First-principles data

Compound; System; Functional; Remark; Ionization potential (IP) [eV]
antimony trisulfide (Sb2S3); freestanding sheet; LDA; -; 5.6
Hf4N4Cl3Br; freestanding sheet; HSE06; doubtful; 6.9
MoPtSe2Te2; sheet; LDA; doubtful: this method may have relaxed the cell to another structure than the given one; 5.2
Hf2Zr3S10; freestanding sheet, strained +2.4% along both in-plane axes; PBE; -; 6.6
HfZrSe4; sheet, -1.5% uniaxial strain along a shortest lattice vector; LDA; -; 5.6
WSSe; freestanding sheet, strained +1.2% along both in-plane axes; WC; doubtful; 5.8
CaCdCl4; freestanding sheet; revPBE+D3; -; 8.1
germanium monosulfide (GeS); freestanding sheet, strained -1.2% along both in-plane axes; WC; -; 4.5
GeSe; sheet, +1.6% uniaxial strain in its plane, at right angles to a shortest lattice vector, other dimensions held; LAK; doubtful; 6.3
HfZrSiGeTe8; freestanding sheet, +2% uniaxial strain along the shortest lattice vector, other dimensions fixed; HSE06@PBE; -; 5.1
W3MoS7Te; freestanding sheet, strained -2.4% along both in-plane axes; PW91; doubtful; 5.2
BaSn3O4; freestanding sheet, at the lattice parameters of PbSn3O4; BLYP+SOC; doubtful; 5.2
CaPb3I8; freestanding sheet, strained +0.75% along both in-plane axes; PBE; -; 6.5
vanadium(III) oxybromide (VOBr); freestanding sheet; HSE06; doubtful: this k-mesh is coarse for a metal; 6.9
Cr2IBr5; sheet; r2SCAN+rVV10; doubtful; 6.7
Hg2ClBr3; freestanding sheet; PBE+D3(BJ); doubtful: it relaxed to a cell whose proportions differ from the given one's by over 8%; 7.1
Hf3SnS8; freestanding sheet; optB86b-vdW; -; 6.6
ZrSnS2Se2; freestanding sheet, +2% uniaxial strain along the shortest lattice vector, other dimensions fixed; HSE03; doubtful; 6.5
In2GaSb3Te9; sheet; LDA; doubtful; 4.8
HfZrSn4S12; freestanding sheet, uniaxially strained by +4% along a shortest lattice vector; PBE0@PBE; -; 7.8
bismuth sulfide (Bi2S3); freestanding sheet, at the lattice parameters of Bi2Se3; r2SCAN; -; 6.1
Sb2Se2Te; freestanding sheet, strained +1.6% along both in-plane axes; PBEsol; doubtful; 5.5
ZrSSe; sheet, +1% biaxial strain in its plane; HSE06; doubtful; 6.4
HgSbSeS2; freestanding sheet; HSE06@PBE; -; 6.4
InSbSTe2; freestanding sheet, at the lattice parameters of BiSbSTe2; PBEsol; doubtful; 5.8
In2SeS; sheet; r2SCAN+D3(BJ); doubtful; 6.5
InSbSe3; freestanding sheet, at the lattice parameters of BiSbSe3; HSE06; doubtful; 5.8
InGaSe2; freestanding sheet; LDA; doubtful; 6.1
HfSn3Se6S2; freestanding sheet, strained +1.5% along both in-plane axes; optB86b-vdW; -; 6.3
MgP2SnS6; freestanding sheet, strained +1.6% along both in-plane axes; LDA; -; 5.9
SnGeS2; sheet; PBEsol; doubtful; 4.4
PtZrTiS6; sheet, on the lattice of HfZrTiS6; PBEsol; -; 6.4